DFT results

| Crystal | Space group | Theory | Atomic volume [Å^3/atom] |
|---|---|---|---|
| Mg<sub>7</sub>MnO<sub>32</sub>Sc<sub>16</sub> | P-43m | r2SCAN0 | 11.8 |
| Er2Ru3Ge5 | Ibam | r²SCAN | 17.3 |